Relaxed structures from a DFT study of these cases:
- C on O's site with added H near the interface of amorphous SiO2 on amorphous InGaZnO4
- C on O's site near the interface of amorphous SiO2 on amorphous InGaZnO4

They can include metastable forms and reference structures, such as a clean host or a free molecule. Learned potentials proposed many of the starting structures, and made any amorphous part.

A periodic cell (CGa20HIn20O149Si35Zn20, charge +1), relaxed in r2SCAN:
246
Lattice="11 0 0 0 11 0 0 0 26.3236" pbc="T T T"
Si 9.225 10.122 0.138
O 7.532 10.002 0.206
O 4.583 10.325 0.328
O 6.643 1.927 0.418
O 9.664 0.586 0.514
O 1.487 7.508 0.539
O 4.559 3.773 0.577
Zn 0.412 5.815 0.601
Zn 8.756 2.198 0.7
O 2.013 2.592 0.73
Ga 6.225 0.199 0.783
O 1.87 10.466 0.797
In 5.374 5.817 0.923
O 9.521 6.027 1.085
O 6.696 7.432 1.168
O 9.923 9.06 1.18
Zn 2.935 3.969 1.945
Ga 0.796 8.832 1.895
In 8.654 7.578 2.073
In 1.727 1.095 2.171
O 9.018 3.244 2.285
O 1.02 4.839 2.265
Zn 4.481 9.519 2.479
O 6.074 10.925 2.572
O 4.291 5.477 2.686
O 2.487 8.552 2.833
Ga 10.627 3.748 2.959
O 3.402 0.027 3.166
O 6.043 3.018 3.182
O 10.775 7.598 3.177
O 0.614 10.398 3.163
O 3.128 2.627 3.358
O 0.467 2.188 3.491
Zn 3.523 7.08 3.591
Zn 7.861 2.598 3.664
In 4.933 1.362 3.789
Ga 5.582 4.664 3.812
O 8.098 8.647 3.842
Zn 0.714 6.053 3.949
O 7.095 5.758 3.988
O 5.004 8.321 3.966
Ga 2.181 9.976 4.136
Zn 7.25 10.394 4.095
O 8.493 0.874 4.408
O 10.254 4.708 4.575
In 10.635 0.673 4.71
Zn 6.635 7.52 4.678
O 2.386 6.265 4.932
In 9.915 8.326 4.965
Ga 2.519 2.343 5.08
O 5.718 10.983 5.33
O 1.868 0.642 5.367
O 4.868 4.838 5.502
In 8.309 5.163 5.632
O 4.354 2.206 5.742
O 7.342 3.243 5.66
O 2.707 9.095 5.664
Zn 4.803 9.215 5.804
O 10.856 9.904 5.849
O 1.892 3.69 6.184
Ga 3.172 5.065 6.21
O 0.229 7.083 6.202
Zn 10.901 3.793 6.285
O 8.623 7.209 6.283
O 10.228 1.962 6.353
In 8.084 1.366 6.513
Ga 1.958 7.616 6.502
O 6.107 7.91 6.633
Ga 5.641 3.551 6.721
Ga 4.736 0.81 6.986
O 8.27 10.304 6.989
In 2.068 10.569 7.261
O 9.525 4.85 7.407
O 3.208 6.499 7.393
Ga 7.63 8.628 7.535
O 4.314 10.097 7.553
O 6.182 1.748 7.659
O 6.673 4.942 7.673
Ga 10.129 6.73 7.68
Zn 10.099 9.95 7.678
O 4.101 4.022 7.91
Zn 5.323 6.607 7.894
O 3.079 1.289 7.976
O 1.715 8.641 8.203
Zn 10.534 1.766 8.368
O 0.437 0.075 8.496
O 8.6 2.197 8.484
Ga 2.633 2.968 8.477
O 9.356 8.256 8.532
Ga 8.049 4.016 8.616
O 0.789 3.252 8.775
O 0.48 6.152 8.883
O 6.921 9.071 9.235
In 2.415 6.956 9.42
Ga 6.777 1.385 9.492
O 4.537 7.569 9.479
In 4.873 9.6 9.586
Ga 10.938 4.609 9.709
Zn 5.005 4.183 9.836
O 6.747 3.25 9.94
O 9.071 4.76 10.034
Zn 1.088 9.596 9.962
O 5.212 0.574 10.072
O 3.334 2.98 10.268
In 8.546 9.257 10.509
O 3.616 5.569 10.619
O 2.946 10.054 10.744
O 7.896 0.64 10.841
O 6.394 5.853 10.767
O 10.408 10.162 10.755
In 3.371 1.059 11.02
O 1.511 7.941 11.13
Ga 8.119 5.823 11.224
O 10.035 2.465 11.339
Ga 4.917 6.776 11.28
O 0.722 4.904 11.367
Ga 10.693 0.751 11.65
Zn 2.601 4.211 11.557
O 9.157 7.249 11.631
In 7.987 2.642 11.678
O 1.422 1.374 11.944
O 4.843 8.436 12.119
O 5.934 2.563 12.404
In 0.287 6.807 12.382
O 7.51 9.267 12.42
Zn 0.073 3.614 12.63
In 2.794 8.906 12.698
O 7.934 4.567 12.783
Zn 7.995 0.094 12.921
O 3.817 1.148 13.121
O 4.684 5.791 13.195
O 10.04 10.917 13.263
O 2.544 4.214 13.463
O 2.249 6.901 13.482
Zn 8.652 8.116 13.45
Ga 5.864 9.227 13.539
O 6.13 0.117 13.636
Si 5.34 1.543 13.582
O 10.211 5.436 13.615
O 8.386 1.844 13.708
O 10.555 8.315 13.707
In 5.907 4.253 13.816
Si 3.174 5.64 13.929
O 1.457 10.174 13.9
In 1.908 1.404 14.021
O 0.015 2.46 14.124
Si 8.821 4.931 14.193
Si 10.881 9.836 14.151
O 4.158 9.265 14.489
Si 9.539 2.261 14.775
O 5.391 2.563 14.846
O 7.103 8.264 14.782
O 7.53 5.733 14.863
O 9.001 3.731 15.222
O 3.554 5.649 15.506
O 10.266 9.951 15.662
O 2.239 1.909 15.919
Si 7.491 7.08 15.851
O 9.71 1.43 16.135
Si 4.075 9.693 16.07
O 5.328 10.674 16.308
O 10.062 6.048 16.441
C 9.226 7.122 16.517
O 2.725 10.433 16.555
O 7.838 10.745 16.656
Si 9.44 10.933 16.659
Si 3.311 5.122 17.017
O 6.365 6.856 16.975
O 4.251 8.41 17.009
H 9.627 7.963 17.072
Si 2.473 0.94 17.16
O 4.122 3.739 17.164
O 1.671 5.088 17.214
Si 6.439 0.237 17.324
O 6.222 1.842 17.463
Si 0.196 5.64 17.63
Si 5.09 7.356 17.87
Si 4.843 2.548 17.998
O 3.744 1.367 18.086
O 4.06 6.119 18.075
O 1.224 0.955 18.175
O 9.963 10.682 18.161
O 0.381 7.068 18.356
O 10.433 4.548 18.529
O 6.332 10.56 18.794
Si 10.9 0.688 19.026
O 10.023 2.033 19.24
O 5.685 8.033 19.231
O 5.256 3.155 19.442
O 2.451 8.073 19.667
Si 10.244 3.529 19.779
Si 0.99 7.396 19.805
Si 5.746 9.546 19.895
O 4.21 9.892 20.288
O 0.282 0.05 20.449
O 3.02 4.114 20.414
O 1.125 6.013 20.605
O 0.03 8.43 20.587
O 0.571 3.489 20.696
Si 4.596 3.902 20.695
O 9.001 4.016 20.708
O 5.216 5.387 20.91
Si 3.211 8.797 20.909
Si 1.655 4.586 21.12
O 6.553 9.673 21.288
Si 0.523 9.765 21.382
O 3.965 7.648 21.779
O 2.086 9.565 21.778
O 4.812 3.028 22.036
Si 4.954 6.418 22.129
Si 8.707 3.94 22.298
O 6.4 7.002 22.503
O 7.399 3.044 22.572
O 1.848 4.738 22.708
O 10.71 9.932 22.743
O 5.926 0.82 22.794
Si 6.603 10.347 22.788
O 8.841 8.069 22.86
Si 5.963 2.415 22.992
O 10.033 3.401 23.046
O 8.472 5.425 22.951
O 8.186 10.61 23.076
Si 7.818 6.884 23.23
O 4.312 5.557 23.369
Si 9.323 9.526 23.422
Si 2.85 5.073 23.92
O 5.954 9.425 23.934
O 5.626 2.82 24.527
Si 10.479 3.439 24.611
O 0.659 2.349 24.806
O 2.888 3.706 24.799
O 2.32 6.368 24.753
O 7.584 6.92 24.846
O 9.581 9.497 25.009
O 2.792 9.112 25.131
O 2.931 0.946 25.206
O 10.837 4.936 25.191
Si 2.154 2.392 25.444
O 9.069 3.183 25.407
In 8.658 5.285 25.734
Si 2.704 7.594 25.75
In 6.216 8.424 25.676
Si 3.028 10.495 25.98
Si 5.846 3.216 26.079
O 6.78 4.561 26.243
O 4.266 7.317 26.237

A periodic cell (CGa20HIn20O149Si35Zn20, charge +2, net moment 1 μB), relaxed in r2SCAN:
246
Lattice="11 0 0 0 11 0 0 0 26.3236" pbc="T T T"
Si 9.234 10.129 0.137
O 7.54 9.998 0.218
O 6.642 1.926 0.427
O 4.579 10.314 0.356
O 9.669 0.587 0.546
O 4.569 3.78 0.584
Zn 0.414 5.809 0.589
O 1.498 7.498 0.55
Zn 8.757 2.202 0.695
O 2.017 2.583 0.735
Ga 6.23 0.196 0.781
O 1.865 10.447 0.806
In 5.389 5.816 0.916
O 9.521 6.019 1.078
O 6.699 7.438 1.179
O 9.939 9.06 1.173
Zn 2.951 3.961 1.93
Ga 0.81 8.84 1.876
In 8.666 7.584 2.048
In 1.723 1.091 2.168
O 9.039 3.224 2.299
O 1.028 4.837 2.267
Zn 4.474 9.527 2.465
O 6.075 10.934 2.576
O 4.311 5.486 2.689
O 2.489 8.556 2.84
Ga 10.64 3.746 2.965
O 3.399 0.034 3.173
O 6.053 3.018 3.196
O 10.778 7.598 3.172
O 0.615 10.404 3.168
O 3.147 2.638 3.361
O 0.499 2.2 3.522
Zn 3.531 7.084 3.583
Zn 7.868 2.593 3.664
In 4.935 1.364 3.791
Ga 5.583 4.663 3.816
O 8.105 8.646 3.832
Zn 0.726 6.057 3.928
O 7.095 5.756 4.006
O 5.005 8.335 3.965
Ga 2.181 9.977 4.138
Zn 7.255 10.395 4.078
O 8.497 0.871 4.418
O 10.257 4.713 4.58
In 10.64 0.675 4.711
Zn 6.635 7.527 4.66
O 2.389 6.27 4.928
In 9.921 8.321 4.952
Ga 2.51 2.342 5.067
O 5.73 10.989 5.334
O 1.872 0.639 5.379
O 4.868 4.84 5.507
In 8.313 5.165 5.634
O 4.353 2.206 5.748
O 7.346 3.247 5.671
O 2.708 9.097 5.669
Zn 4.809 9.223 5.799
O 10.843 9.902 5.844
O 1.895 3.688 6.184
Ga 3.169 5.065 6.202
O 0.233 7.09 6.202
Zn 10.904 3.794 6.281
O 8.627 7.212 6.275
O 10.231 1.964 6.353
In 8.085 1.368 6.515
Ga 1.962 7.615 6.497
O 6.111 7.91 6.628
Ga 5.639 3.55 6.722
Ga 4.739 0.81 6.986
O 8.269 10.312 7.008
In 2.077 10.567 7.265
O 9.524 4.856 7.404
O 3.206 6.494 7.391
Ga 7.632 8.627 7.528
O 4.32 10.097 7.552
O 6.184 1.748 7.662
O 6.67 4.946 7.676
Ga 10.134 6.734 7.675
Zn 10.103 9.95 7.675
O 4.105 4.02 7.915
Zn 5.316 6.609 7.884
O 3.084 1.284 7.987
O 1.718 8.64 8.204
Zn 10.537 1.766 8.366
O 0.44 0.074 8.49
O 8.607 2.206 8.477
Ga 2.636 2.965 8.475
O 9.356 8.256 8.525
Ga 8.047 4.018 8.614
O 0.791 3.255 8.768
O 0.482 6.149 8.876
O 6.918 9.056 9.229
In 2.413 6.957 9.418
Ga 6.768 1.388 9.493
O 4.536 7.565 9.473
In 4.873 9.593 9.588
Ga 10.937 4.608 9.707
Zn 5.006 4.176 9.839
O 6.75 3.251 9.936
O 9.07 4.761 10.029
Zn 1.085 9.596 9.966
O 5.21 0.566 10.071
O 3.333 2.976 10.268
In 8.536 9.277 10.497
O 3.613 5.568 10.608
O 2.947 10.047 10.742
O 10.399 10.166 10.741
O 7.896 0.64 10.823
O 6.391 5.846 10.768
In 3.369 1.054 11.02
O 1.505 7.94 11.125
Ga 8.116 5.815 11.227
O 10.04 2.464 11.332
Ga 4.914 6.769 11.281
O 0.725 4.905 11.357
Zn 2.603 4.209 11.553
O 9.146 7.249 11.616
Ga 10.687 0.748 11.658
In 7.993 2.639 11.678
O 1.423 1.348 11.94
O 4.84 8.43 12.112
O 5.937 2.565 12.391
In 0.29 6.803 12.384
O 7.49 9.283 12.389
Zn 0.082 3.62 12.635
In 2.796 8.9 12.703
O 7.936 4.569 12.789
Zn 7.99 0.095 12.932
O 3.818 1.155 13.115
O 4.682 5.781 13.182
O 10.026 10.897 13.255
Zn 8.635 8.131 13.408
O 2.53 4.218 13.451
O 2.253 6.901 13.47
Ga 5.859 9.232 13.538
O 6.125 0.121 13.633
Si 5.341 1.551 13.575
O 10.22 5.42 13.592
O 8.386 1.846 13.698
O 10.527 8.297 13.702
In 5.918 4.26 13.807
Si 3.171 5.636 13.928
O 1.44 10.149 13.883
In 1.904 1.385 14.023
O 0.01 2.439 14.104
Si 8.837 4.933 14.204
Si 10.865 9.817 14.153
O 4.158 9.264 14.481
O 7.125 8.262 14.749
Si 9.54 2.252 14.772
O 5.401 2.579 14.833
O 7.561 5.759 14.86
O 9.009 3.725 15.22
O 3.559 5.641 15.496
O 10.253 9.932 15.659
O 2.238 1.932 15.904
Si 7.486 7.099 15.861
O 9.709 1.411 16.12
Si 4.061 9.698 16.067
O 5.329 10.658 16.306
O 10.085 6.088 16.412
O 2.712 10.459 16.514
C 9.191 7.126 16.601
O 7.831 10.738 16.656
Si 9.434 10.919 16.663
O 6.326 6.891 16.944
Si 3.299 5.117 17.012
O 4.201 8.416 17.011
Si 2.463 0.958 17.147
O 4.119 3.739 17.158
O 1.661 5.083 17.191
Si 6.433 0.233 17.328
H 9.52 7.888 17.299
O 6.211 1.838 17.455
Si 0.185 5.646 17.612
Si 5.059 7.367 17.865
Si 4.836 2.549 17.997
O 1.208 0.969 18.149
O 3.735 1.367 18.076
O 4.046 6.118 18.066
O 9.96 10.682 18.163
O 0.395 7.058 18.362
O 10.423 4.554 18.518
O 6.325 10.563 18.8
Si 10.897 0.697 19.022
O 10.016 2.039 19.237
O 5.667 8.04 19.22
O 5.247 3.154 19.441
O 2.455 8.063 19.68
Si 10.24 3.539 19.772
Si 0.99 7.392 19.814
Si 5.734 9.548 19.899
O 4.202 9.895 20.295
O 0.297 0.059 20.438
O 3.018 4.124 20.418
O 1.115 6.02 20.634
O 0.028 8.438 20.579
O 0.568 3.492 20.688
Si 4.593 3.906 20.695
O 9.003 4.028 20.711
O 5.216 5.391 20.91
Si 3.208 8.796 20.921
Si 1.65 4.587 21.125
O 6.542 9.667 21.294
Si 0.523 9.772 21.374
O 3.971 7.654 21.794
O 2.081 9.562 21.787
O 4.814 3.035 22.038
Si 4.955 6.418 22.133
Si 8.711 3.939 22.3
O 6.403 6.997 22.512
O 7.403 3.044 22.575
O 1.847 4.72 22.718
O 10.701 9.947 22.73
O 5.92 0.823 22.798
Si 6.593 10.348 22.79
O 8.846 8.068 22.872
Si 5.965 2.417 22.989
O 10.038 3.394 23.046
O 8.478 5.418 22.98
O 8.174 10.608 23.083
Si 7.822 6.883 23.235
O 4.314 5.554 23.373
Si 9.323 9.534 23.418
Si 2.856 5.058 23.922
O 5.941 9.435 23.947
O 5.632 2.823 24.53
Si 10.485 3.428 24.607
O 0.661 2.335 24.814
O 2.896 3.692 24.806
O 2.327 6.345 24.774
O 7.586 6.922 24.855
O 9.589 9.517 25.007
O 2.797 9.099 25.139
O 2.933 0.931 25.223
O 10.843 4.924 25.193
Si 2.157 2.38 25.445
O 9.073 3.176 25.405
In 8.667 5.281 25.711
In 6.226 8.422 25.671
Si 2.713 7.58 25.754
Si 3.028 10.48 25.987
Si 5.852 3.216 26.079
O 4.277 7.315 26.248
O 6.794 4.555 26.256

A periodic cell (CGa20HIn20O149Si35Zn20, charge -1), relaxed in r2SCAN:
246
Lattice="11 0 0 0 11 0 0 0 26.3236" pbc="T T T"
O 6.882 4.547 0.008
O 7.628 9.966 0.149
Si 9.322 10.08 0.085
O 4.761 10.305 0.059
O 9.755 0.556 0.414
O 6.726 1.893 0.406
O 1.553 7.483 0.522
Zn 8.847 2.156 0.637
O 4.644 3.754 0.575
Zn 0.449 5.79 0.605
Ga 6.296 0.155 0.735
O 2.175 2.51 0.738
O 2.114 10.44 0.817
In 5.411 5.803 0.939
O 9.543 6.043 0.989
O 6.641 7.484 1.158
O 10.005 9.043 1.159
In 8.638 7.586 1.91
Ga 0.946 8.725 1.915
Zn 3.01 3.888 1.997
In 1.929 1.009 2.216
O 9.056 3.247 2.203
O 1.075 4.739 2.199
O 6.095 10.775 2.496
O 4.329 5.404 2.689
Zn 4.665 9.371 2.736
O 2.747 8.459 2.835
Ga 10.708 3.616 2.88
O 10.979 7.481 3.082
O 0.767 10.246 3.143
O 6.026 2.841 3.163
O 0.451 2.006 3.308
O 3.55 10.931 3.329
O 3.157 2.538 3.451
Zn 7.886 2.498 3.514
O 8.184 8.556 3.682
Ga 5.594 4.513 3.793
Zn 3.694 6.996 3.764
O 7.055 5.632 3.911
Zn 0.818 5.917 3.93
Zn 7.442 10.298 3.89
In 5.073 1.204 4.026
Ga 2.28 9.848 4.162
O 8.587 0.833 4.252
O 5.172 8.209 4.28
O 10.395 4.531 4.513
In 10.675 0.62 4.679
In 9.985 8.185 4.795
O 2.451 6.128 4.93
Zn 6.866 7.402 4.905
Ga 2.613 2.216 5.196
O 6.189 10.88 5.29
O 1.795 0.567 5.395
In 8.432 4.943 5.397
O 4.814 4.589 5.453
O 7.324 3.152 5.57
O 2.698 9.007 5.707
O 8.625 6.961 5.849
O 10.613 9.842 5.761
O 4.312 1.892 5.93
Zn 5.071 9.306 6.003
O 0.225 6.998 6.089
O 10.139 1.888 6.306
O 1.916 3.571 6.274
Ga 3.207 4.998 6.291
In 7.965 1.256 6.39
Zn 10.923 3.675 6.366
Ga 1.917 7.54 6.529
Ga 5.675 3.52 6.759
O 6.27 7.95 6.962
O 9.487 4.777 7.288
In 2.084 10.496 7.264
O 3.051 6.407 7.439
Ga 10.05 6.624 7.518
O 8.231 10.507 7.459
O 6.197 1.848 7.642
O 4.291 10.151 7.592
Ga 4.586 0.963 7.705
O 6.651 4.924 7.657
Zn 10.102 9.831 7.655
O 4.054 3.933 7.89
Ga 7.564 8.852 7.911
O 2.819 1.286 8.221
O 1.594 8.625 8.165
Zn 10.414 1.669 8.333
O 9.263 8.128 8.277
O 0.395 0.027 8.412
Ga 2.446 3.062 8.439
Zn 5.73 6.629 8.414
O 8.546 2.221 8.485
Ga 8.007 4.04 8.623
O 0.6 3.269 8.704
O 0.413 6.148 8.759
In 2.335 6.966 9.407
Ga 6.903 1.457 9.485
O 4.387 7.652 9.48
O 6.903 9.122 9.621
O 5.115 0.705 9.705
Ga 10.812 4.672 9.666
In 4.817 9.606 9.838
O 6.68 3.315 9.922
Zn 4.898 4.125 9.867
O 8.977 4.977 9.91
Zn 0.963 9.651 9.963
O 3.184 3.07 10.22
O 6.321 6.161 10.439
O 3.551 5.571 10.567
O 2.855 10.149 10.73
O 10.307 10.366 10.694
In 3.148 1.157 10.915
O 7.755 0.708 10.964
In 8.437 9.508 10.974
O 1.436 8.025 11.067
Ga 7.977 5.921 11.234
O 9.806 2.643 11.324
O 0.638 4.987 11.272
Ga 4.804 6.748 11.369
Ga 10.53 0.963 11.63
Zn 2.464 4.275 11.554
O 9.039 7.372 11.628
O 1.251 1.618 11.838
In 7.785 2.776 11.83
O 4.749 8.547 12.026
O 5.737 2.583 12.309
In 0.208 6.892 12.329
Zn 10.764 3.815 12.613
O 7.617 4.737 12.593
In 2.657 9.008 12.741
O 7.592 9.363 12.893
O 3.622 1.197 12.978
O 4.568 5.723 13.075
O 9.893 0.122 13.209
O 2.223 6.925 13.388
O 5.915 0.154 13.54
Zn 7.878 0.241 13.451
Si 5.131 1.594 13.475
O 2.425 4.206 13.455
O 10.638 8.558 13.481
O 10.359 5.463 13.585
Ga 5.711 9.226 13.568
Zn 8.665 7.914 13.672
O 1.386 10.474 13.762
In 1.823 1.774 13.945
O 8.2 2.109 13.926
Si 3.108 5.641 13.895
In 6.001 4.285 13.963
Si 10.839 10.049 14.016
O 10.854 2.602 14.112
O 3.929 9.387 14.471
O 6.177 7.828 14.597
O 5.174 2.536 14.76
Si 9.431 2.577 14.905
Si 9.776 5.52 15.126
O 9.06 4.07 15.384
C 8.733 6.957 15.385
O 3.385 5.658 15.492
O 10.27 10.129 15.548
O 6.356 5.373 15.583
Si 6.941 6.863 15.661
O 2.175 2.044 15.897
O 0.107 5.528 16.079
H 9.22 7.662 16.064
Si 3.974 9.734 16.068
O 9.603 1.603 16.187
O 5.313 10.63 16.256
O 7.845 10.732 16.534
Si 9.435 0.048 16.586
O 2.677 10.551 16.576
O 4.45 3.776 17.047
Si 3.571 5.111 17.006
Si 2.46 1.077 17.123
O 4.136 8.48 17.061
Si 6.449 0.18 17.244
O 6.579 7.426 17.163
O 6.308 1.785 17.402
O 2.094 4.842 17.648
Si 0.583 5.415 17.592
Si 4.972 2.554 17.928
Si 5.156 7.527 17.885
O 3.772 1.472 18.01
O 4.338 6.143 17.997
O 9.978 10.767 18.076
O 1.234 1.114 18.182
O 0.568 6.918 18.236
O 10.577 4.492 18.486
O 6.334 10.546 18.738
Si 10.912 0.728 18.987
O 10.008 2.031 19.331
O 5.357 3.103 19.417
O 5.555 8.106 19.369
O 2.552 8.093 19.603
Si 1.117 7.336 19.68
Si 10.314 3.548 19.765
Si 5.746 9.627 19.917
O 3.101 3.978 20.443
O 0.098 8.348 20.439
O 4.235 9.999 20.404
O 0.312 10.981 20.355
O 1.313 6.003 20.568
O 0.629 3.485 20.699
Si 4.687 3.848 20.66
O 9.1 4.11 20.712
O 5.227 5.367 20.861
Si 3.262 8.802 20.883
Si 1.752 4.55 21.09
Si 0.541 9.681 21.264
O 6.641 9.782 21.255
O 2.081 9.499 21.739
O 3.996 7.646 21.771
O 4.958 3.02 22.026
Si 4.98 6.403 22.072
Si 8.808 3.946 22.292
O 6.449 6.952 22.425
O 7.537 2.993 22.548
O 10.712 9.849 22.62
O 1.908 4.703 22.69
Si 6.666 10.349 22.788
O 6.008 0.825 22.898
O 8.862 8.02 22.854
Si 6.087 2.424 23.004
O 10.146 3.416 23.027
O 8.503 5.386 23.046
O 8.242 10.579 23.132
Si 7.816 6.863 23.233
O 4.363 5.552 23.338
Si 9.377 9.472 23.395
O 5.997 9.342 23.838
Si 2.908 5.055 23.894
O 5.768 2.897 24.526
Si 10.566 3.431 24.597
O 2.351 6.347 24.719
O 0.737 2.346 24.84
O 2.962 3.697 24.795
O 7.547 6.915 24.842
O 9.712 9.433 24.969
O 2.995 0.923 25.13
O 2.838 9.084 25.085
O 10.904 4.926 25.184
Si 2.249 2.368 25.444
O 9.135 3.164 25.354
In 8.702 5.265 25.637
In 6.163 8.455 25.646
Si 2.75 7.57 25.709
Si 3.161 10.476 25.902
Si 5.947 3.212 26.101
O 4.302 7.267 26.188

A periodic cell (CGa20HIn20O149Si35Zn20, net moment 1 μB), relaxed in r2SCAN:
246
Lattice="11 0 0 0 11 0 0 0 26.3236" pbc="T T T"
O 6.887 4.539 0.016
Si 9.328 10.079 0.095
O 4.755 10.288 0.076
O 7.634 9.964 0.161
O 9.768 0.551 0.44
O 6.727 1.886 0.417
O 1.555 7.473 0.521
Zn 8.845 2.146 0.628
O 4.646 3.75 0.577
Zn 0.457 5.782 0.593
Ga 6.292 0.148 0.733
O 2.169 2.504 0.733
O 2.099 10.426 0.814
In 5.415 5.796 0.943
O 9.553 6.026 1
O 6.652 7.471 1.164
O 10.01 9.035 1.163
In 8.646 7.575 1.911
Ga 0.931 8.726 1.9
Zn 3.005 3.882 1.983
In 1.901 1.006 2.202
O 9.046 3.241 2.196
O 1.07 4.737 2.201
O 6.073 10.779 2.496
O 4.311 5.407 2.686
Zn 4.633 9.377 2.704
O 2.722 8.46 2.832
Ga 10.694 3.621 2.872
O 10.963 7.483 3.084
O 0.741 10.249 3.141
O 6.008 2.848 3.167
O 0.449 2.019 3.323
O 3.522 10.932 3.321
O 3.145 2.54 3.444
Zn 7.866 2.494 3.492
O 8.172 8.553 3.682
Ga 5.567 4.516 3.794
Zn 3.674 6.997 3.75
O 7.027 5.636 3.917
Zn 0.808 5.917 3.909
Zn 7.415 10.293 3.878
In 5.043 1.208 4.009
O 8.563 0.832 4.244
Ga 2.257 9.847 4.151
O 5.147 8.222 4.26
O 10.37 4.538 4.508
In 10.651 0.618 4.663
In 9.972 8.19 4.792
O 2.428 6.144 4.937
Zn 6.841 7.41 4.882
Ga 2.571 2.221 5.176
O 6.166 10.891 5.284
O 1.764 0.569 5.39
In 8.409 4.948 5.386
O 4.777 4.594 5.454
O 7.298 3.158 5.577
O 2.667 9.016 5.706
O 10.589 9.849 5.772
O 4.273 1.901 5.916
O 8.607 6.967 5.861
Zn 5.034 9.317 5.972
O 0.205 7.01 6.099
O 10.12 1.873 6.311
O 1.878 3.571 6.273
Zn 10.883 3.666 6.338
Ga 3.168 4.992 6.288
In 7.935 1.248 6.366
Ga 1.906 7.536 6.515
Ga 5.644 3.516 6.739
O 6.222 7.943 6.939
In 2.007 10.497 7.249
O 9.46 4.78 7.292
O 3.033 6.402 7.445
Ga 10.009 6.636 7.5
O 8.179 10.508 7.474
O 6.147 1.837 7.616
Zn 10.049 9.832 7.646
O 4.255 10.152 7.574
Ga 4.519 0.972 7.663
O 6.605 4.922 7.653
O 4.015 3.917 7.901
Ga 7.522 8.835 7.883
O 2.756 1.276 8.193
O 1.58 8.629 8.173
Zn 10.372 1.669 8.342
O 9.221 8.13 8.289
Ga 2.406 3.045 8.447
Zn 5.661 6.613 8.362
O 0.331 0.007 8.457
O 8.501 2.229 8.454
Ga 7.971 4.037 8.595
O 0.567 3.261 8.736
O 0.369 6.167 8.768
Ga 6.833 1.473 9.414
In 2.289 6.971 9.399
O 4.356 7.637 9.489
Ga 10.778 4.684 9.647
O 6.844 9.094 9.594
O 5.043 0.72 9.69
In 4.761 9.618 9.741
Zn 4.849 4.12 9.845
O 6.633 3.31 9.918
O 8.944 4.92 9.921
Zn 0.94 9.664 9.975
O 3.14 3.049 10.241
O 6.268 6.102 10.424
O 3.48 5.573 10.582
O 2.843 10.136 10.736
O 10.32 10.344 10.833
O 7.681 0.708 10.863
In 8.375 9.631 10.878
In 3.157 1.141 10.976
O 1.387 8.014 11.084
Ga 7.921 5.864 11.206
O 0.539 4.984 11.305
Ga 4.774 6.742 11.325
O 9.768 2.542 11.389
Zn 2.365 4.28 11.52
O 8.957 7.317 11.65
Ga 10.578 0.921 11.792
In 7.735 2.697 11.798
O 1.276 1.62 11.946
O 4.748 8.521 12.028
O 5.708 2.538 12.336
In 0.134 6.914 12.33
Zn 10.575 3.845 12.594
O 7.616 4.674 12.584
In 2.687 8.938 12.719
O 7.567 9.495 12.795
O 3.603 1.152 13.063
O 4.567 5.736 13.088
O 9.915 0.083 13.369
O 2.443 4.187 13.446
O 2.184 6.881 13.399
Si 5.113 1.579 13.53
Zn 8.482 7.91 13.538
Ga 5.739 9.237 13.505
Zn 7.899 0.243 13.619
O 10.273 5.5 13.631
O 5.92 0.162 13.653
O 10.379 8.414 13.654
O 1.351 10.169 13.732
In 5.993 4.273 13.931
Si 3.11 5.633 13.9
In 1.896 2.074 13.976
O 8.198 2.123 13.979
O 10.841 2.674 14.117
Si 10.812 9.911 14.104
O 6.616 7.754 14.315
O 4.065 9.231 14.507
O 5.127 2.575 14.779
Si 9.447 2.559 14.948
Si 9.867 5.443 15.205
O 9.09 4.045 15.494
O 3.405 5.625 15.494
O 6.393 5.385 15.554
Si 6.974 6.851 15.649
C 8.814 6.87 15.655
O 10.332 10.036 15.665
O 2.124 2.165 15.955
O 0.223 5.465 16.09
Si 3.997 9.742 16.065
O 9.677 1.552 16.191
H 9.329 7.69 16.154
O 5.364 10.574 16.295
O 2.712 10.65 16.401
O 7.883 10.726 16.52
Si 9.482 0.012 16.635
Si 3.62 5.099 17.017
O 6.454 7.61 16.976
Si 2.465 1.111 17.096
O 4.518 3.783 17.067
O 4.019 8.543 17.143
Si 6.495 0.165 17.264
O 6.333 1.77 17.396
Si 0.654 5.394 17.632
O 2.166 4.836 17.701
Si 5.002 2.538 17.941
Si 5.11 7.594 17.87
O 3.787 1.47 17.982
O 4.404 6.16 17.961
O 9.963 10.752 18.146
O 1.255 1.028 18.167
O 0.607 6.911 18.233
O 10.62 4.484 18.495
O 6.402 10.555 18.764
Si 10.941 0.71 19.018
O 10.054 2.03 19.326
O 5.629 8.11 19.328
O 5.374 3.066 19.435
O 2.591 8.067 19.612
Si 1.146 7.333 19.688
Si 10.347 3.541 19.781
Si 5.797 9.622 19.927
O 3.128 3.986 20.443
O 0.135 8.36 20.432
O 4.276 9.973 20.387
O 0.353 10.992 20.394
O 1.319 5.992 20.564
O 0.663 3.473 20.709
Si 4.709 3.83 20.676
O 9.124 4.103 20.711
O 5.268 5.343 20.87
Si 3.3 8.787 20.889
Si 1.778 4.547 21.099
Si 0.58 9.678 21.285
O 6.675 9.759 21.27
O 2.124 9.488 21.744
O 4.04 7.629 21.764
O 4.96 2.998 22.039
Si 5.016 6.382 22.082
Si 8.822 3.941 22.293
O 6.479 6.943 22.431
O 7.542 2.998 22.538
O 10.755 9.825 22.642
O 1.931 4.706 22.694
Si 6.703 10.341 22.8
O 6.038 0.814 22.897
O 8.889 8.014 22.863
Si 6.103 2.413 23.011
O 10.158 3.4 23.023
O 8.529 5.381 23.046
O 8.28 10.577 23.127
Si 7.845 6.857 23.242
O 4.387 5.539 23.346
Si 9.407 9.464 23.405
Si 2.931 5.042 23.902
O 6.032 9.338 23.852
O 5.783 2.884 24.532
Si 10.573 3.417 24.594
O 2.371 6.33 24.73
O 0.744 2.332 24.833
O 2.976 3.678 24.792
O 7.57 6.905 24.85
O 9.725 9.435 24.982
O 3 0.909 25.136
O 2.841 9.071 25.085
O 10.91 4.91 25.184
O 9.139 3.151 25.347
Si 2.254 2.355 25.439
In 8.71 5.25 25.647
Si 2.758 7.559 25.715
In 6.179 8.442 25.654
Si 3.156 10.461 25.906
Si 5.952 3.205 26.107
O 4.31 7.266 26.201
